Simulation summary

When AuCuSe (P21) (NSP calculation) is calculated with r2SCAN+rVV10, the formation energy is -0.05 eV/atom.

When O4SnTa (I-42m) is calculated with r2SCAN+rVV10, the formation energy is -2.41 eV/atom.

We ran DFT-r2SCAN on Sr7Sc2Hf4V2As2O17 (I4/mmm) and found that its formation energy is -3.18 eV/atom.

We ran DFT-r2SCAN on BaCu3PSe5 (P63/mmc) and found that its density is 5.01 g/cm³, its energy above competing phases is 294 meV/atom, its cohesive energy is 3.38 eV/atom and its states at Fermi level is 0.65 per eV per atom.

We ran DFT-PBEsol on CNi2Sc4 (Fd-3m) and found that its formation energy is -0.43 eV/atom.

We ran DFT-r2SCAN on CNi3Sm5 (P21/m) and found that its density is 7.76 g/cm³ and its states at Fermi level is 0.75 per eV per atom.

When BaGdSiTe2Y (P3m1) is calculated with DFT-r2SCAN, the formation energy is -1.48 eV/atom.

We ran r2SCAN+rVV10 on AsBiS3 (P21/c) and found that its density is 5.01 g/cm³, its energy above competing phases is 71 meV/atom and its cohesive energy is 3.21 eV/atom.